Crystal	Case	Theory	Remark	d$_{min}$(F_ads-La_surf) [Å]	d$_{min}$(Cl_ads-O_surf) [Å]	Shortest donor-H-to-acceptor distance in O-H···F hydrogen bonds from the surface [Å]	Largest-magnitude change in Cl-F bond length on adsorption (signed) [Å]
adsorbed ClF$_{3}$ on hydroxylated hexagonal-phase La$_{2}$O$_{3}$(0001) with a hydroxyl density of 10.0 OH nm⁻²	molecularly adsorbed at 0.83 per nm²	r2SCAN+rVV10	one of several forms of this termination; the surface is metastable, as it has a lower form; at best metastable, as a reacted form is lower in r2SCAN+rVV10	2.61	1.78	2.08	0.247